Calculated properties

formula  space group  method  electron density of states mass [m_e]  effective density of conduction states at 300 K [per cm³]  distance to the next conduction band [eV]  hole mass [m_e]  hole density of states mass [m_e]  effective density of valence states at 300 K [per cm³]
monoclinic Na2ScInS4 (sodium scandium indium sulfide)  P2/m  DFT (r2SCAN)  0.68  1.4e+19  1.06  1.0  3.7  1.8e+20
rhombohedral SrLa2ZrO6 (strontium lanthanum zirconium oxide)  R3  DFT (r2SCAN)  0.85  2e+19  0.45  3.1  9.2  7e+20